Computed values

Within r²SCAN, tetragonal CaAu4Ga2 (space group I4/mmm) is found to have a free-carrier plasma frequency of 5.72 eV, a root mean square (RMS) electron velocity on the Fermi surface of 8.66 ×10⁵ m/s, a ρλ of 13.8 ×10⁻¹⁶ Ω m², a minimum plasma frequency of 5.15 eV, an ωp,max of 5.99 eV and a resistivity scaling figure of merit ρλ for the best axis of 12.4 ×10⁻¹⁶ Ω m².